Computed values

With DFT-PBE, we obtain for rhombohedral PdCoSe2 (R-3m) (ε_biax = -1.2% in the (0001) plane) a density of states within about 0.2 eV of the Fermi level of 0.862 states/eV per atom, a mean Fermi velocity of 2.506 10⁵ m/s, an energy relative to the unstrained cell of 1.851 meV/atom and a mean in-plane stress, positive in tension of -1.346 GPa.
With DFT-PBE, we obtain for InAlN2 (Cm) a calculated band gap of 1.24 eV. As measured, Al0.5In0.5N (alloy, wurtzite, P63mc) has an optical gap of 2.56 eV (film, sputtered on sapphire, degenerate n-type 10^20-10^21 cm-3, Burstein-Moss shifted).
With EAM (force field), we obtain for CoNiCu (I4mm) (+2% biaxial strain in the (100) plane, other dimensions held) an energy relative to the unstrained cell of 9.407 meV/atom and a mean in-plane stress, positive in tension of 6.163 GPa.
With DFT-PBEsol, we obtain for tetragonal Sc3Ga2N5 (I4/mmm) an energy of formation of -1.26 eV/atom.
With DFT-r2SCAN, we obtain for a 2D slab of ZrSnSe4 a density of states within about 0.2 eV of the Fermi level of 0.151 states/eV per atom.
Calculations on KCu2AuO2 (Imm2) with DFT-PBE yield a density of 5.555 g/cm³, a mean distance to the nearest neighbour of 2.091 Å, a lattice constant a of 3.734 Å, a lattice constant b of 4.442 Å, a lattice constant c of 14.24 Å and a mean distance from the Cu site to its first shell of neighbours of 2.139 Å.
Calculations on tetragonal MnFe3Pd2Ni2 (P4mm) with PET-OMat-S (machine-learned potential) yield a volume of 12.8 Å³/atom.
Calculations on trigonal MnFe2 (P-3m1) (biaxially strained by +1.5% in the (0001) plane, cell otherwise fixed) with DFT (LDA) yield a net moment of 1.65 μB/atom.
Calculations on Sr2GaAl2Ge (Pmm2) (-0.75% biaxial strain in the (100) plane) with PET-OMat-S (machine-learned potential) yield a volume of 26.1 Å³/atom.
With EAM (force field), we obtain for orthorhombic Fe6CoPd (Amm2) a lowest optical phonon at the zone centre (negative if imaginary) of 101.1 cm⁻¹.
With vdW-DF-cx, we obtain for tetragonal Mg2SnSiN4 (I-4) a hole mass (harmonic mean over directions) of 1.058 m_e.
Calculations on rhombohedral Na2NbNO6 (R32) with DFT-PBEsol yield an energy of formation of -1.42 eV/atom.
With DFT-PBEsol, we obtain for orthorhombic YIn3N4 (Pmmm) (remark: doubtful) a density of states within about 0.2 eV of the Fermi level of 0.013 states/eV per atom.
Calculations on 1T-VTe2 (P-3m1) (+3% uniaxial strain along [0001]) with r2SCAN+rVV10 yield a calculated band gap of 0.00 eV.
With DFT-r2SCAN, we obtain for monoclinic Cd4P6ICl (C2) (ε_biax = +0.8% in the (010) plane) a lattice constant a of 8.257 Å, a lattice constant b of 9.165 Å, a lattice constant c of 7.627 Å, a density of 4.662 g/cm³, a mean distance to the nearest neighbour of 2.436 Å and a shortest distance from P to its first shell of neighbours of 2.188 Å.
Calculations on monoclinic AlPS2Te2 (C2) (ε_biax = -1.5% in the (001) plane) with PBE+D3(BJ) (remark: doubtful) yield a lattice constant b of 9.344 Å.
With PET-OMAD-S (machine-learned potential), we obtain for TaSiC2 (R3m) a shear modulus (Hill average) of 88.40 GPa, a Young's modulus (Hill average) of 231.9 GPa, an elastic constant C11 of 360.1 GPa, an elastic constant C12 of 110.7 GPa, an elastic constant C13 of 129.8 GPa and an elastic constant C33 of 388.1 GPa.
Calculations on Hg2Zn2S3Se (Pm) with DFT-PBE yield a density of 6.050 g/cm³, a mean distance to the nearest neighbour of 2.451 Å, a lattice constant a of 6.791 Å, a lattice constant b of 4.063 Å, a lattice constant c of 7.034 Å and a β of the conventional cell of 90.03 °.
Calculations on trigonal In8Te3Se3S2 (P3m1) with MS2 (remark: doubtful: it includes the strain energy of another functional's geometry) yield an energy of formation of -0.43 eV/atom.
With DFT-PBE, we obtain for orthorhombic GeZr2SiO8 (Cmm2) (in the HfZr2SiO8 lattice) a lowest optical phonon at the zone centre (negative if imaginary) of -83.77 cm⁻¹, a mean electronic relative permittivity of 4.969 and a long-wavelength refractive index (mean over directions) of 2.229.
With DFT-PBEsol, we obtain for monoclinic Cd2HgZnS4 (Cm) a calculated band gap of 0.34 eV.
Calculations on trigonal Tl3As5O9 (P31m) with BLYP yield a mean electron mass of 1.18 m_e.
Calculations on HfZr2N3 (P2/m) with SevenNet-0 (machine-learned potential) (remark: without LO-TO splitting) yield a top optical phonon of 495 cm-1.
With DFT-PBE, we obtain for a sheet of C (-1.2% biaxial strain in its plane) a lowest optical phonon at the zone centre (negative if imaginary) of 873.1 cm⁻¹.